LDA gives a parallel-aligned MoSe₂ bilayer with the top layer shifted halfway from AbA BcB to AbA CaC stacking (stacking written from the bottom layer up, anion sites capitalized, field-effect doping with two symmetric gates, 300 K electronic temperature, no relaxation upon doping) (remark: not checked against measurements) an electronic free energy with respect to AbA BcB stacking under hole doping of 3×10¹³ cm⁻² of 22.64 meV per unit cell, an electronic free energy with respect to AbA BcB stacking under hole doping of 1×10¹³ cm⁻² of 21.26 meV per unit cell, an electronic free energy with respect to AbA BcB stacking under hole doping of 0.3×10¹³ cm⁻² of 20.69 meV per unit cell, an electronic free energy relative to AbA BcB stacking with no carriers of 20.43 meV per unit cell, an electronic free energy relative to AbA BcB stacking at an electron density of 0.3×10¹³ cm⁻² of 20.45 meV per unit cell and an electronic free energy relative to AbA BcB stacking at an electron density of 1×10¹³ cm⁻² of 20.46 meV per unit cell.

rev-vdW-DF2 predicts that N at a subsurface interstitial site of Mo(111) (N coverage of 1.9 atoms/nm², most favorable site 2.15 to 4.3 Å beneath the surface) (remark: this method missed its lab check on pure metals) has an energy of absorption per N atom from NH₃ gas with release of 3/2 H₂ gas (negative if exothermic) of 0.87 eV and a ΔE vs. N(ads) of 1.60 eV.

r2SCAN ΔSCF on r2SCAN+rVV10 geometries predicts that a surface Ir atom (bonded to 9 Ir, and to C of the adsorbate; 1.2 Å below the adsorbate-free surface's top heavy atom; one of 2 alike) beside reacted GaMe3 (split into CH3Ga (on Ir) and 2 × CH3 (on Ir)) on Ir(111) with one fcc-bound O atom per four top-layer Ir atoms (2×2 periodicity) (coverage 0.98 × 10¹⁴ cm⁻²) (remark: its lab check passed, but had no case like this; other products may be lower) has an Ir 4f7/2 core-level binding energy relative to EF (calibrated against one experimental peak) of 60.37 eV, a binding energy offset of the iridium 4f7/2 photoemission peak from the substrate's own peak of -0.44 eV, an initial-state component of the Ir 4f7/2 binding energy shift with respect to the substrate line of -0.55 eV and a final-state term of ΔEB(Ir 4f7/2) relative to the substrate peak of 0.11 eV.

transition-state theory on optB88-vdW//r2SCAN+rVV10 predicts that the reaction OH* + BuNH2 → C4H10N* + H2O (BuNH2 = butylamine) on methylated amorphous SiO₂ with 2.8 × 10¹⁴ Si-CH₃/cm² and 1.4 × 10¹⁴ OH/cm² (SiOCH model) (1.45 nm² supercell, gas pressure 10 Pa) (remark: r2SCAN+rVV10 missed its lab check on sticking probabilities; one patch of a glass that a learned potential made; the slab may have a lower form) has a log10 of the net turnover frequency in s⁻¹ at 150 °C, neglecting competing reactions of -5.4, a log10 of the net turnover frequency in s⁻¹ at 250 °C, neglecting competing reactions of -4.3, a log10 of the net turnover frequency in s⁻¹ at 350 °C, neglecting competing reactions of -3.8 and a log10 of the net turnover frequency in s⁻¹ at 450 °C, neglecting competing reactions of -3.4.

r2SCAN+rVV10 predicts that polar orthorhombic (Pca21) HfO2 with La on 6.25% of the cation sites, Y on 6.25% of the cation sites and compensating vacancies on 3.12% of the O sites (stress-free, one quasi-random Hf28La2Y2O62 cell, uniform polarization reversal with oxygen crossing the cation planes, through Pbcm) has a mean anion displacement between the two polarization states, relative to the cations of 0.774 Å and a mean effective charge of an anion over its switching displacement of -2.02 e.

r2SCAN predicts that an O atom (bonded to 1 Ga and 3 Zn; 3.26 Å from the defect) at an O vacancy (charge 0; the missing O was bonded to 1 In, 1 Ga and 1 Zn; nearest metals Ga at 1.6 Å, Zn at 1.6 Å, In at 2.0 Å, In at 3.5 Å and Ga at 3.6 Å) in amorphous multicomponent oxide with In, Ga and Zn cations in a mole ratio of 2:1:2 (remark: such values missed their lab check; a learned potential made the glass; the sign means little, as η is near 1) has a ¹⁷O quadrupolar coupling constant C_Q of 1.15 MHz and an asymmetry parameter η of the electric field gradient tensor of 0.97.

B3LYP-D4/C-PCM gives the aqueous cleavage of the Si-H bond of Si(SiH3)(CH3)(OH)-H (a cluster model of silicon with carbon) by water (associative pathway in pure water, 3 extra explicit H2O) (remark: this method missed its lab check) a ΔG at 25 °C from the lower to the upper of the two points defining the ωB97M-V barrier of 130.9 kJ mol⁻¹.

r2SCAN+rVV10 predicts that one Kr atom in glassy HfO₂ (saddle-point configuration in one cell's bottleneck window, ringed by 6 Hf and 6 O, centered 0.51 Å from the nearest glass atom before guest insertion, minimum Kr–Hf separation 2.55 Å) (remark: a learned potential made the glass; bonds of the glass change; one of the path's saddles is unconfirmed, so the barrier may be too low; a lower path may be missing) has a Bader topological charge of Kr of 0.02 e, a maximum displacement d_max of any glass atom of 2.16 Å and an E_strain (glass) of 4.14 eV.

HSE06 on r2SCAN geometries gives a Zn atom (bonded to 4 O; 2.86 Å from the defect) at an O vacancy holding one H (charge -1; as H on metal; the missing O was bonded to 3 In and 1 Zn; nearest metals In at 2.1 Å, Zn at 2.3 Å, In at 2.5 Å, In at 2.8 Å and Ga at 3.0 Å) in non-crystalline InGaZnO₄ (remark: such values missed their lab check; a learned potential made the glass; it may ionize in a larger cell; metals trap two of the electrons, and in HSE06 such forms are almost never as stable as charge +1; includes a lasting rearrangement of the glass) a ⁶⁷Zn quadrupolar coupling constant C_Q of 18.6 MHz.

scalar-relativistic LDA gives the isolated neutral Sr–Cs diatomic system (lowest-lying state found, classical elastic scattering, repulsive part of the interaction, vs. relative kinetic energy) (remark: not checked against measurements) a diffusion cross section at 100 eV of 6.09 Å², a diffusion cross section at 300 eV of 3.62 Å², a diffusion cross section at 1000 eV of 1.90 Å² and a diffusion cross section at 3000 eV of 1.01 Å².

ωB97M-V/SMD//B3LYP-D4 with no outer waters gives [ZnCl₄]²⁻(aq) (singlet with a tetrahedral ligand arrangement) an orbital energy of the HOMO of -9.579 eV, a LUMO energy level (E_LUMO, potentially a diffuse state) of 1.013 eV, a continuum solvation free energy ΔG_solv of -703.6 kJ mol⁻¹ and a dipole moment in the center-of-mass frame of 0.01 D.

r2SCAN gives an O atom (bonded to 2 Ga and 1 Zn; 2.87 Å from the defect) at interstitial H (charge -1; as H on metal; nearest metals Ga at 1.6 Å, In at 2.5 Å, Zn at 3.3 Å, Zn at 3.3 Å and In at 3.3 Å) in amorphous In-Ga-Zn oxide (In:Ga:Zn = 2:2:1) (remark: such values missed their lab check; a learned potential made the glass; usually not the lowest form at this charge) a ¹⁷O quadrupolar coupling constant C_Q of -3.60 MHz and an asymmetry parameter η of the electric field gradient tensor of 0.71.

r2SCAN+rVV10 gives Al-doped anatase TiO₂ with 2 Al substituting for Ti and 1 oxygen vacancy per 8 formula units (epitaxial (001) film at a biaxial strain of -2%, most stable of the arrangements tested, P1 structure) (remark: not checked against measurements; the anatase cell is partly reconstructed; functionals give different forms of the anatase cell) an oxygen character of the valence-band-edge states of 0.95 and a normalized projection of the CBM onto Ti atoms of 0.96.

HSE06 predicts that S(O) in monoclinic ZrO₂ (P2₁/c) (O site, CN = 3 (Zr), d_avg = 2.09 Å, M = 0 μB (q = +6), 1 μB (q = +5), metastable at q = +5) (remark: it has rearranged away from the named sites; one charge is never the lowest (negative U); an unsure charge correction; from an extrapolated curve; such values missed their lab check) has a relaxation energy in charge state +5, from the equilibrium geometry of charge state +6 of 0.77 eV and a HR factor, q = +5, starting at the q = +6 geometry of 16.

r2SCAN gives a near-interface Si dangling bond backed by three N, Si₃N₄ on the polar faces of GaN (5.1 Å into the amorphous Si3N4 from interface 2, the N face, (000-1), of GaN against Si3N4, total charge 0, reaction: Si• + HF → Si-F + H) (remark: one path at one site in one model; a higher saddle may be missing; more than one step, with one saddle converged; not checked against measurements) a ΔETS vs. DB⁰ + HF(g) of -0.15 eV.

RPBE on r2SCAN+rVV10 geometries predicts that a shorted capacitor of tetragonal (P4mm) PbTiO3 (001) between Al(001) electrodes (17 cation planes thick, ending in PbO, fcc Al strained to fit the film, abrupt single-domain model) (remark: not checked against measurements; sensitive to the k-mesh; a band edge is near the Fermi level in r2SCAN+rVV10, so carriers may spill into the film) has an out-of-plane electric field in the film (negative when opposite to the polarization) of -1.2 MV/cm.